Simulation summary

Calculations on neutral antisite gallium on the lanthanum sublattice (Ga_La) (14-fold site) in La₅Ga₂Sn (I4/mcm) (32-atom cell, from the pure elements) with MS0 (remark: doubtful: it includes the strain energy of another functional's geometry) yield a formation enthalpy of 0.42 eV.
With r2SCAN+rVV10, we obtain for a neutral selenium vacancy defect (Vac_Se) (site 7 of 7) in ordered In₀.₅Ga₀.₅S₀.₁₂₅Se₀.₈₇₅ (P1) (32-atom cell, from the pure elements) a formation enthalpy of 2.40 eV.
Calculations on a neutral silver vacancy defect (Vac_Ag) in Co₂AgAl₄ (R3̄m) (28-atom cell, from the pure elements) with MS0 (remark: doubtful: it includes the strain energy of another functional's geometry) yield a formation enthalpy of 0.81 eV.
Calculations on a neutral selenium vacancy defect (Vac_Se) in LaAgOSe (P4/nmm) (32-atom cell, from the pure elements) with r2SCAN-L (remark: doubtful: it includes the strain energy of another functional's geometry) yield a formation enthalpy of 2.25 eV.